Y$_3$AlN (space group Pm$\bar{3}$m, cubic) was studied in r2SCAN meta-GGA, where its average volume per atom equals 21.7 Å³ per atom.
Within HSE06+D3, Ag$_2$Sn$_2$Te$_3$ (space group R$\bar{3}$m, rhombohedral) is found to have an average volume per atom of 27.2 Å³ per atom.